Simulation summary

LDA+U gives SnZnSc2O6 (space group R3, #146) a static relative permittivity of 16.

r2SCAN+D4 predicts that Rb3TeO3F3 (space group R3, #146) (at the lattice parameters of Cs3TeO3F3) has a static relative permittivity of 9.

r2SCAN gives Cs6OPo2 (space group P-3m1, #164) a static relative permittivity of 10.

r2SCAN gives SnK2SeTe (space group P2_1/m, #11) a static relative permittivity of 13.